When Hf2Ti3N4 (P-3m1, No. 164) is calculated with LDA, the calculated bandgap energy is 0.00 eV.
We ran HISS on CdY2Ag (P4/mmm) (-1.2% biaxial strain in the (001) plane) (remark: without LO-TO splitting) and found that its highest optical phonon frequency at Γ is 156 1/cm.
When Ag2Ga2STe3 (C2, No. 5) (at 3 GPa) is calculated with HISS+SOC, the average volume per atom is 26.6 Å^3/atom.
We ran HSE06 on LiSrAs (P6_3/mmc, No. 194) and found that its E_f is -1.16 eV/atom.